Simulation summary

formula  case  functional  remark  initial-state O 1s core-level shift (CLS) from the mean O binding energy in the defect-free film [eV]  defect-induced initial-state shift in the O 1s binding energy of the same atom [eV]
a-Ga-Zn-O (cation ratio Ga:Zn = 1:2)  O atom (bonded to 1 Ga and 2 Zn; to 1 Ga and 3 Zn without the defect; 2.91 Å from the defect) at an O vacancy (charge +2; the missing O was bonded to 1 Ga and 3 Zn; nearest metals Zn at 2.1 Å, Zn at 2.3 Å, Zn at 2.5 Å, Ga at 3.1 Å and Zn at 3.3 Å)  r2SCAN  not checked against measurements; a learned potential made the glass; includes a lasting rearrangement of the glass; without the cell's charged background, about 0.2 eV higher per unit of positive charge; with the core hole its sign may differ  -0.35  0.31
a-In–Ga–Zn–O with cation ratio In:Ga:Zn = 1:3:6  O atom (bonded to 2 Ga and 1 Zn; 2.57 Å from the defect) at an O vacancy with one H 2.5 Å away (charge -1; as H on metal; the missing O was bonded to 1 Ga and 2 Zn; the metals nearest to the vacant site are Zn at 1.3 Å, Ga at 1.7 Å, Ga at 2.8 Å, Zn at 2.9 Å and Zn at 3.4 Å)  r2SCAN  not checked against measurements; a learned potential made the glass; metals trap two of the electrons, and in HSE06 such forms are almost never as stable as charge +1; without the cell's charged background, about 0.2 eV higher per unit of positive charge; with the core hole its sign may differ  -0.17  0.23
a-In–Ga–Zn–O with cation ratio In:Ga:Zn = 2:1:3  O atom (bonded to 2 In and 1 Ga; 3.06 Å from the defect) at an O vacancy holding one H (charge -1; as H on metal; the missing O was bonded to 2 In and 2 Zn; nearest metals In at 2.2 Å, In at 2.3 Å, Zn at 2.4 Å, Ga at 2.9 Å and Zn at 3.0 Å)  r2SCAN  not checked against measurements; a learned potential made the glass; it may ionize in a larger cell; metals trap two of the electrons, and in HSE06 such forms are almost never as stable as charge +1; without the cell's charged background, about 0.2 eV higher per unit of positive charge; with the core hole its sign may differ  -0.26  -0.06
a-In-Ga-O (cation ratio In:Ga = 2:1)  O atom (bonded to 3 In; 3.89 Å from the defect) at interstitial H (charge -1; as H on metal; nearest metals In at 1.8 Å, In at 2.0 Å, In at 2.1 Å, Ga at 3.2 Å and In at 3.5 Å)  r2SCAN  not checked against measurements; a learned potential made the glass; usually not the lowest form at this charge; without the cell's charged background, about 0.2 eV higher per unit of positive charge; with the core hole its sign may differ  0.06  0.04
a-Ga-Zn-O (cation ratio Ga:Zn = 1:1)  O atom (bonded to 1 Ga and 2 Zn; 3.15 Å from the defect) at an O vacancy (charge 0; the missing O was bonded to 2 Ga and 1 Zn; nearest metals Zn at 1.4 Å, Ga at 1.7 Å, Ga at 3.0 Å, Ga at 3.1 Å and Ga at 3.4 Å)  r2SCAN  not checked against measurements; a learned potential made the glass; with the core hole its sign may differ  -0.76  -0.11
amorphous In-Zn oxide (In:Zn = 1:5)  O atom (neighbours Zn at 1.90 Å (which has 3 O), Zn at 1.94 Å (4 O), Zn at 1.98 Å (4 O), Zn at 2.03 Å (4 O); 3.02 Å from the defect) at an O vacancy (charge 0; the missing O was bonded to 1 In and 3 Zn; nearest metals In at 2.1 Å, Zn at 2.2 Å, Zn at 2.5 Å, Zn at 2.7 Å and Zn at 3.1 Å)  r2SCAN  not checked against measurements; a learned potential made the glass; it may ionize in a larger cell; with the core hole its sign may differ  0.39  0.58
amorphous In-Ga oxide (In:Ga = 1:1)  O atom (bonded to 1 In and 2 Ga; 3.15 Å from the defect) at an O vacancy holding one H (charge -1; as H on metal; the missing O was bonded to 1 In and 2 Ga; nearest metals Ga at 1.6 Å, Ga at 1.6 Å, In at 2.3 Å, In at 3.4 Å and Ga at 3.6 Å)  r2SCAN  not checked against measurements; a learned potential made the glass; metals trap two of the electrons, and in HSE06 such forms are almost never as stable as charge +1; without the cell's charged background, about 0.2 eV higher per unit of positive charge; with the core hole its sign may differ  -0.13  -0.27
a-In–Ga–Zn–O with cation ratio In:Ga:Zn = 1:1:4  O atom (bonded to 2 Ga and 1 Zn; 2.82 Å from the defect) at an O vacancy holding two H (charge 0; as two H on metals; the missing O was bonded to 1 In, 1 Ga and 2 Zn; nearest metals Ga at 1.8 Å, Zn at 2.1 Å, In at 2.4 Å, Zn at 2.6 Å and Ga at 3.3 Å)  r2SCAN  not checked against measurements; a learned potential made the glass; with the core hole its sign may differ  -0.16  0.02